GaAl₃B₂As₄P₂ in Cm; HSE03 (remark: doubtful: it includes the strain energy of another functional's geometry); excess enthalpy over a mechanical mixture of Cm GaAl₃B₂P₆ and Cm GaAl₃B₂As₆: 6.133 meV per atom
Mg2BiSb3O12 in Cmm2, neutral Mg vacancy (site 1 of 2), 36-atom cell; HSE06; computed energy gap between occupied and unoccupied states: 0.276 eV; cell spin magnetic moment: 1.999 μB; maximum site-projected spin moment: 0.463 μB
bismite (bismuth oxide), (010)-oriented surface, 8.1 Å film; PBEsol; computed E_g^dir: 2.637 eV; vs lab value: bulk Bi2O3 (β, tetragonal, P-421c): band gap = 2.58 eV
Si4C3Sn in Pm; PBEsol; density ρ: 4.127 g cm⁻³; average nearest-neighbor distance ⟨d_NN⟩: 1.869 Å; cell parameter a: 6.089 Å; b lattice parameter: 2.806 Å; cell parameter along the c axis: 6.325 Å; conventional-cell β: 96.00 °
MgCdAsCl in P3m1, (112̄0)-oriented surface, 4.4 Å film; PBEsol+D3; ionisation energy: 5.35 eV
TaMoS₂Se₂ in P3m1, neutral sulfur monovacancy (next to 3 Mo), 24-atom cell; PBE+D3(BJ); mean outward NN displacement Δr around the defect: -0.018 Å; maximum change in position of a host atom: 0.072 Å
zirconium germanate in Cmmm, (100)-oriented surface, 6.5 Å film; rigid-ion Morse (force field); surface energy per unit area: 2.21 J/m2
tantalum disulfide, 2D form; PBE; electron work function: 5.07 eV